DFT results

formula & case & theory & remark & forward activation barrier starting from the adsorbed reactant [eV] & saddle-point energy relative to the separated reactants [eV] & reverse reaction barrier with the products still adsorbed [eV] & largest cumulative energy rise from any state to a later one on the reaction and desorption pathway [eV] \\
\hline
a-SiO₂ surface, OH coverage 4.1 nm⁻² & etch step (*O)Si(OH)3 + H2O(g) + H2O(g) → *OH + H2O(g) + Si(OH)4(g) (H2O breaking the last Si-O back bond, with a second H2O as the proton's relay; once the site has reacted with 1 H2O), Si site with initial Si–O bond lengths of 1.61, 1.62, 1.63 and 1.64 Å, cell area 1.45 nm² & ωB97M-V//r2SCAN+rVV10 & r2SCAN+rVV10 missed its lab check on barriers; a higher saddle may lie on the way; one patch of a glass that a learned potential made; one site of one small amorphous model; the surface is metastable, as it has a lower form & 1.82 & 0.56 & 1.55 & 2.03 \\